First-principles data

With DFT (r2SCAN), we obtain for germanium monotelluride (GeTe) (R3m, rhombohedral) (polar rhombohedral structure, in biaxial tension in (10-10), equal strains in the plane, free along its normal) a true stress averaged over the two in-plane directions at ε_biax = 0.8% of 0.47 GPa, a true stress averaged over the two in-plane directions at ε_biax = 2% of 1.07 GPa and a true stress averaged over the two in-plane directions at ε_biax = 4% of 1.88 GPa.
With DFT (r2SCAN), we obtain for LN (LiNbO3) (R3c, rhombohedral) (LiNbO3-type structure, in biaxial tension in (11-20), equal strains in the plane, free along its normal) (remark: past the first instability in r2SCAN) a true stress averaged over the two in-plane directions at ε_biax = 16% of 11.0 GPa.
Calculations on ZnO (P63mc) (wurtzite structure, in biaxial tension in (10-10), equal strains in the plane, free along its normal) with RPBE yield a true stress averaged over the two in-plane directions at ε_biax = 12% of 16.2 GPa and a true stress averaged over the two in-plane directions at ε_biax = 12.5% of 16.1 GPa.
Calculations on lithium tantalate (LiTaO3) (R3c, rhombohedral) (LiNbO3-type structure, in biaxial tension in (11-20), equal strains in the plane, free along its normal) with DFT (r2SCAN) yield a true stress averaged over the two in-plane directions at ε_biax = 0.8% of 2.41 GPa, a true stress averaged over the two in-plane directions at ε_biax = 2% of 5.65 GPa, a true stress averaged over the two in-plane directions at ε_biax = 4% of 10.1 GPa and a true stress averaged over the two in-plane directions at ε_biax = 6% of 13.0 GPa.
Calculations on boron arsenide (BAs) (F-43m, cubic) (in biaxial tension in (111), equal strains in the plane, free along its normal) with DFT (r2SCAN) yield a true stress averaged over the two in-plane directions at ε_biax = 0.8% of 2.91 GPa, a true stress averaged over the two in-plane directions at ε_biax = 2% of 6.85 GPa, a true stress averaged over the two in-plane directions at ε_biax = 4% of 12.5 GPa, a true stress averaged over the two in-plane directions at ε_biax = 6% of 17.0 GPa, a true stress averaged over the two in-plane directions at ε_biax = 8% of 20.6 GPa and a true stress averaged over the two in-plane directions at ε_biax = 10% of 23.2 GPa.
With RPBE, we obtain for aluminum arsenide (AlAs) (F-43m, cubic) (in biaxial tension in (111), equal strains in the plane, free along its normal) a true stress averaged over the two in-plane directions at ε_biax = 12% of 10.6 GPa, a true stress averaged over the two in-plane directions at ε_biax = 14% of 11.2 GPa, a true stress averaged over the two in-plane directions at ε_biax = 16% of 11.6 GPa, a true stress averaged over the two in-plane directions at ε_biax = 18% of 11.8 GPa, a true stress averaged over the two in-plane directions at ε_biax = 20% of 11.9 GPa and a true stress averaged over the two in-plane directions at ε_biax = 22% of 11.9 GPa.
With DFT (r2SCAN), we obtain for cadmium telluride (CdTe) (F-43m, cubic) (in biaxial tension in (111), equal strains in the plane, free along its normal) a true stress averaged over the two in-plane directions at ε_biax = 0.8% of 0.57 GPa, a true stress averaged over the two in-plane directions at ε_biax = 2% of 1.37 GPa, a true stress averaged over the two in-plane directions at ε_biax = 4% of 2.61 GPa, a true stress averaged over the two in-plane directions at ε_biax = 6% of 3.69 GPa, a true stress averaged over the two in-plane directions at ε_biax = 8% of 4.58 GPa and a true stress averaged over the two in-plane directions at ε_biax = 10% of 5.30 GPa.